Simulation summary

* Mg3Pt2PdGa3 [P-62m], (10-10) surface, 18.1 Å film: HSEsol (remark: doubtful) DOS within ~0.2 eV of E_F 0.283 states/eV per atom
* gallium aluminum carbide GaAl2C [P6_3/mmc], Si replacing Ga (SiGa), doped with 5.56% silicon: DFT-PBEsol DOS within ~0.4 eV of E_F 0.254 states/eV per atom
* NaPd3Ge2 [Imma], Cu substituting for Pd (site 2 of 2), 1 in 18: DFT-r2SCAN lattice parameter along the a axis 7.282 angstrom, lattice constant b 10.02 angstrom, c-axis length 5.782 angstrom, mean distance between the dopant and its 4 nearest neighbours 2.493 angstrom, ΔV/V (per-atom volumes) -0.366 %
* intermetallic V4WIr5 [P4/mmm], (110) facet, t_film = 7.7 Å: DFT-PBEsol surface energy γ 3.5 J m-2